| Formula | Symmetry | System | Method | Remark | Result |
|---|---|---|---|---|---|
| C40 CrSi2 | P6222 | Ru substituting for Si, 1 in 18 | DFT-LDA | doubtful: it includes the strain energy of another functional's geometry | substitution energy E_sub 2.26 eV |
| W2RuPt | I4/mmm | - | GGA-PBEsol | - | cell volume per atom 14.7 Å3/atom |
| LaScPd6 | P4/mmm | Au substituting for Pd (next to 8 Pd and 4 Sc), 1 in 24 | r²SCAN | doubtful | substitution energy E_sub -0.20 eV |
| Sr2ScIr4Ge3 | P-4m2 | neutral Sc on the Ir site (site 1 of 3), 30-atom supercell, elemental reference states | r2SCAN+SOC | doubtful: it includes the strain energy of another functional's geometry | E_f 0.35 eV |